{"formula": "tetragonal manganese indium zinc nitride (Mn6InZnN2)", "sg": "#123", "xc": "GGA-PBEsol", "net spin moment [μ_B/atom]": 0.69}
{"formula": "monoclinic Cl2 I2 Mn1 Ni1", "sg": "#8", "xc": "DFT-LDA", "net spin moment [μ_B/atom]": 1.12}
{"formula": "WRe3Se2Te6", "sg": "P3m1", "xc": "rVV10", "net spin moment [μ_B/atom]": 0.14}
{"formula": "MnCoPd2", "sg": "Pmmm", "case": "on the lattice of MnCoNi2", "xc": "GGA-PBEsol", "net spin moment [μ_B/atom]": 0.00}